Calculated properties

When trigonal As₂CaMg₂ (P3̄m1, no. 164) is calculated with DFT-r2SCAN, the formation energy is -1.14 eV/atom.

We ran r²SCAN+rVV10 on triclinic Br₄ClO₄Y (P1̄, no. 2) and found that its formation energy is -0.80 eV/atom.

When Sr2ZnO2Cl2 (I4/mmm) is calculated with r²SCAN+rVV10, the formation energy is -2.64 eV/atom.

When hexagonal Ca₃Pt (P6₃22, no. 182) is calculated with DFT-r2SCAN, the formation energy is -0.61 eV/atom.

We ran r²SCAN+rVV10 on Cs2SrH4 (I4/mmm) and found that its formation energy is -0.44 eV/atom.

When rhombohedral Mg₂Ni₃P (R3̄m, no. 166) is calculated with DFT-r2SCAN, the formation energy is -0.48 eV/atom.

When HBO2 (phase not stated) is measured, the formation enthalpy is -794.25 kJ/mol (298.15 K). When monoclinic metaboric acid (C2, no. 5) is calculated with DFT-r2SCAN, the formation energy is -1.95 eV/atom.

When Sr2PI (R-3m) is calculated with r²SCAN+rVV10, the formation energy is -1.68 eV/atom.